Computed values

F-terminated α-Al$_2$O$_3$(0001) (10.2 F/nm²), reaction Al* + 3 F* + 3 iPrOH(g) → Al vacancy + Al(OiPr)3(g) + 3 HF(g) at a top Al atom (originally bonded to 3 F and 3 O), on a reconstructed surface, cell area 1.37 nm²
functional: RPBE//r2SCAN+rVV10
remark: r2SCAN+rVV10 missed its lab check on which materials etch; the surface has many rebuilt forms, and lower ones may exist
overall ΔE per removed atom: 4.53 eV

otherwise bare GaN(10$\bar{1}$0), reaction GaCl3(g) + NH2* → NH(GaCl2)* + HCl(g) (exchange with a surface group; the two bonds swap partners) at a surface Ga atom, with an H-terminated N neighbour, 1.32 nm² supercell
functional: ωB97M-V//r2SCAN+rVV10
remark: not checked against measurements
adsorption energy before reaction, E(adsorbed) − E(separated): -2.87 eV